DFT results

| Formula | Case | Method | Remark | Stable charge with the Fermi level at the VBM of amorphous La2O3 [e] | Stable charge with the Fermi level at the CBM of amorphous La2O3 [e] |
|---|---|---|---|---|---|
| an O vacancy with added S near the interface of amorphous La2O3 on amorphous SiO2 | 1.8 Å into the amorphous La2O3 from interface 1 | HSE | one site in one model; shallow levels aren't counted; the passivant doesn't stay bonded at the defect; the defect moves or rebonds away from this site; includes a wider rearrangement of the stack; a more oxidized form may be more stable; its depth differs with its charge | 6 | 0.00 |
| interstitial H near the interface of amorphous La2O3 on amorphous HfO2 | 5.2 Å into the amorphous HfO2 from interface 1, bonded to 1 O at charge +1, bonded to 3 Hf at charge -1 | HSE | one site in one model; shallow levels aren't counted | 1 | -1 |